Computed values

Task: estimate the HSE06 result for In on Hf's site near the interface of amorphous HfO2 on amorphous In2O3 (1.3 Å into the amorphous HfO2 from interface 1, at a site bonded to 6 O) (remark: one site in one model; shallow levels aren't counted).
Answer: stable charge state at the a-In₂O₃ VBM 1 e and stable charge q with the Fermi energy at the amorphous In₂O₃ conduction-band edge -1 e